gaseous TiCpBr3, name: tribromo(cyclopentadienyl)titanium / binary-encounter-Bethe (BEB) theory on G0W0 levels//ωB97X-D3(BJ) (remark: not checked against measurements) / total cross section for ionization by electron impact at 70 eV: 28.1 Å² / total cross section for ionization by electron impact at 100 eV: 26.7 Å² / total cross section for ionization by electron impact at 200 eV: 20.6 Å² / total cross section for ionization by electron impact at 500 eV: 11.8 Å² / total cross section for ionization by electron impact at 1000 eV: 7.08 Å²
gaseous GeHI, name: iodogermylene / binary-encounter-Bethe (BEB) theory on G0W0 levels//ωB97X-D3(BJ) (remark: not checked against measurements) / total cross section for ionization by electron impact at 70 eV: 10.0 Å² / total cross section for ionization by electron impact at 100 eV: 9.00 Å² / total cross section for ionization by electron impact at 200 eV: 6.38 Å² / total cross section for ionization by electron impact at 500 eV: 3.43 Å² / total cross section for ionization by electron impact at 1000 eV: 2.00 Å²
gaseous Sn(NH2)4, name: tetraamidotin / binary-encounter-Bethe (BEB) theory on G0W0 levels//ωB97X-D3(BJ) (remark: not checked against measurements) / total cross section for ionization by electron impact at 70 eV: 15.3 Å² / total cross section for ionization by electron impact at 100 eV: 14.8 Å² / total cross section for ionization by electron impact at 200 eV: 11.8 Å² / total cross section for ionization by electron impact at 500 eV: 6.88 Å² / total cross section for ionization by electron impact at 1000 eV: 4.16 Å²
gaseous As2H4, name: diarsane / binary-encounter-Bethe (BEB) theory on G0W0 levels//ωB97X-D3(BJ) (remark: not checked against measurements) / total cross section for ionization by electron impact at 70 eV: 10.2 Å² / total cross section for ionization by electron impact at 100 eV: 9.29 Å² / total cross section for ionization by electron impact at 200 eV: 6.70 Å² / total cross section for ionization by electron impact at 500 eV: 3.65 Å² / total cross section for ionization by electron impact at 1000 eV: 2.14 Å²
gaseous Sb(CF3)2, name: bis(trifluoromethyl)antimony / binary-encounter-Bethe (BEB) theory on G0W0 levels//ωB97X-D3(BJ) (remark: not checked against measurements) / total cross section for ionization by electron impact at 70 eV: 13.2 Å² / total cross section for ionization by electron impact at 100 eV: 13.8 Å² / total cross section for ionization by electron impact at 200 eV: 12.3 Å² / total cross section for ionization by electron impact at 500 eV: 7.93 Å² / total cross section for ionization by electron impact at 1000 eV: 5.01 Å²
gaseous ZrPh(OMe)3, name: trimethoxo(phenyl)zirconium / binary-encounter-Bethe (BEB) theory on G0W0 levels//ωB97X-D3(BJ) (remark: not checked against measurements) / total cross section for ionization by electron impact at 70 eV: 34.4 Å² / total cross section for ionization by electron impact at 100 eV: 33.6 Å² / total cross section for ionization by electron impact at 200 eV: 26.9 Å² / total cross section for ionization by electron impact at 500 eV: 15.9 Å² / total cross section for ionization by electron impact at 1000 eV: 9.69 Å²
gaseous GaMe2(GeH3), name: (germyl)dimethylgallium / binary-encounter-Bethe (BEB) theory on G0W0 levels//ωB97X-D3(BJ) (remark: not checked against measurements) / total cross section for ionization by electron impact at 70 eV: 14.9 Å² / total cross section for ionization by electron impact at 100 eV: 14.1 Å² / total cross section for ionization by electron impact at 200 eV: 11.0 Å² / total cross section for ionization by electron impact at 500 eV: 6.49 Å² / total cross section for ionization by electron impact at 1000 eV: 3.99 Å²
gaseous Ir(OMe)3, name: trimethoxoiridium / binary-encounter-Bethe (BEB) theory on G0W0 levels//ωB97X-D3(BJ) (remark: not checked against measurements) / total cross section for ionization by electron impact at 70 eV: 21.9 Å² / total cross section for ionization by electron impact at 100 eV: 21.6 Å² / total cross section for ionization by electron impact at 200 eV: 17.6 Å² / total cross section for ionization by electron impact at 500 eV: 10.6 Å² / total cross section for ionization by electron impact at 1000 eV: 6.50 Å²
gaseous CH2FCH2, name: 2-fluoroethyl radical / binary-encounter-Bethe (BEB) theory on G0W0 levels//ωB97X-D3(BJ) (remark: not checked against measurements) / total cross section for ionization by electron impact at 70 eV: 6.35 Å² / total cross section for ionization by electron impact at 100 eV: 6.43 Å² / total cross section for ionization by electron impact at 200 eV: 5.39 Å² / total cross section for ionization by electron impact at 500 eV: 3.31 Å² / total cross section for ionization by electron impact at 1000 eV: 2.05 Å²
gaseous ZnMe2(NMe3), name: dimethyl(trimethylamine)zinc / binary-encounter-Bethe (BEB) theory on G0W0 levels//ωB97X-D3(BJ) (remark: not checked against measurements) / total cross section for ionization by electron impact at 70 eV: 21.2 Å² / total cross section for ionization by electron impact at 100 eV: 20.9 Å² / total cross section for ionization by electron impact at 200 eV: 17.1 Å² / total cross section for ionization by electron impact at 500 eV: 10.4 Å² / total cross section for ionization by electron impact at 1000 eV: 6.49 Å²
gaseous SiH2F(NsBu2), name: (di-sec-butylamino)fluorosilane / binary-encounter-Bethe (BEB) theory on G0W0 levels//ωB97X-D3(BJ) (remark: not checked against measurements) / total cross section for ionization by electron impact at 70 eV: 29.8 Å² / total cross section for ionization by electron impact at 100 eV: 29.1 Å² / total cross section for ionization by electron impact at 200 eV: 23.2 Å² / total cross section for ionization by electron impact at 500 eV: 13.7 Å² / total cross section for ionization by electron impact at 1000 eV: 8.29 Å²
gaseous OsBr2, name: osmium dibromide / binary-encounter-Bethe (BEB) theory on G0W0 levels//ωB97X-D3(BJ) (remark: not checked against measurements) / total cross section for ionization by electron impact at 70 eV: 14.4 Å² / total cross section for ionization by electron impact at 100 eV: 13.5 Å² / total cross section for ionization by electron impact at 200 eV: 10.3 Å² / total cross section for ionization by electron impact at 500 eV: 5.89 Å² / total cross section for ionization by electron impact at 1000 eV: 3.53 Å²
gaseous RuClBr3, name: tribromochlororuthenium / binary-encounter-Bethe (BEB) theory on G0W0 levels//ωB97X-D3(BJ) (remark: not checked against measurements) / total cross section for ionization by electron impact at 70 eV: 21.5 Å² / total cross section for ionization by electron impact at 100 eV: 20.4 Å² / total cross section for ionization by electron impact at 200 eV: 15.7 Å² / total cross section for ionization by electron impact at 500 eV: 8.97 Å² / total cross section for ionization by electron impact at 1000 eV: 5.38 Å²
gaseous InEt2Cl, name: chlorodiethylindium / binary-encounter-Bethe (BEB) theory on G0W0 levels//ωB97X-D3(BJ) (remark: not checked against measurements) / total cross section for ionization by electron impact at 70 eV: 20.5 Å² / total cross section for ionization by electron impact at 100 eV: 19.8 Å² / total cross section for ionization by electron impact at 200 eV: 15.6 Å² / total cross section for ionization by electron impact at 500 eV: 9.22 Å² / total cross section for ionization by electron impact at 1000 eV: 5.61 Å²
gaseous TeMe(NCO), name: (isocyanato)(methyl)tellurium / binary-encounter-Bethe (BEB) theory on G0W0 levels//ωB97X-D3(BJ) (remark: not checked against measurements) / total cross section for ionization by electron impact at 70 eV: 12.9 Å² / total cross section for ionization by electron impact at 100 eV: 12.5 Å² / total cross section for ionization by electron impact at 200 eV: 9.84 Å² / total cross section for ionization by electron impact at 500 eV: 5.76 Å² / total cross section for ionization by electron impact at 1000 eV: 3.49 Å²
gaseous BMe2(CH2SiMe3), name: dimethyl(trimethylsilylmethyl)borane / binary-encounter-Bethe (BEB) theory on Hartree-Fock orbitals with an ωB97M-V threshold (remark: not checked against measurements) / total cross section for ionization by electron impact at 70 eV: 22.2 Å² / total cross section for ionization by electron impact at 100 eV: 21.5 Å² / total cross section for ionization by electron impact at 200 eV: 16.7 Å² / total cross section for ionization by electron impact at 500 eV: 9.67 Å² / total cross section for ionization by electron impact at 1000 eV: 5.82 Å²